DFT results

crystal & space group & system & method & remark & result \\
\hline
2H-NbS$_{2}$ & - & In on the Nb site, substitution level 1/8 & DFT-PBEsol & doubtful: it includes the strain energy of another functional's geometry & substitution energy 4.1 eV \\
Y2PtSi3 & P6/mmm & Ti substituting for Y (next to 12 Si), 1 in 8 & optB88-vdW & - & density of states N(E) averaged over approximately E$_{F}$ ± 0.4 eV 0.350 states/eV per atom \\
Y8SiTe3Se3 & R-3m & neutral Si interstitial, 30-atom cell, from the pure elements & rev-vdW-DF2 & doubtful: it includes the strain energy of another functional's geometry & E$_{f}$ -2.8 eV \\
Cu2NiO3 & Pmmn & (010) surface, 9.3 Å film & DFT (LDA) & not the ground state & density of states N(E) averaged over approximately E$_{F}$ ± 0.2 eV 0.873 states/eV per atom; DOS spin polarization near E$_{F}$ 0.58 % \\